Simulation summary

Within PBEsol+DMFT at 600 K with a fixed double counting, hexagonal Co₂SrH₆ [P6₃/mcm] is found to have a magnetic-ion share of the DMFT DOS at the gap edge where that share is smaller (0 if gapless or if a wide band sets the gap) of 0.0 %. BiCuPdO4 [C2/c] was studied in r2SCAN+rVV10 (remark: the magnetic order is undecided), where its largest atom-resolved magnetic moment equals 0.22 μB, its volume magnetization μ0M equals 0.04 T, its absolute value of the spin polarization at EF equals 51 % and its energy of the lowest non-ferromagnetic order relative to the ferromagnetic state equals 2 meV per magnetic atom. Within r2SCAN+U+rVV10, orthorhombic WMnI₅ [Ama2] is found to have a theoretical density of 5.25 g cm⁻³ and a formation energy with respect to competing phases of -21 meV atom⁻¹. Within r2SCAN, cubic PbCu₄Dy [F-43m] is found to have an E_f of -0.14 eV per atom.